Calculated properties

At the DFT-r2SCAN level, Tc on Si's site in α-quartz SiO2 (P3221) (in its lowest form at each charge) (remark: not checked against measurements) shows a relaxation volume (charge +1, Fermi level at the valence band top) of 4.7 Å³ and a relaxation volume (charge +1, Fermi level at the conduction band bottom) of 19.6 Å³.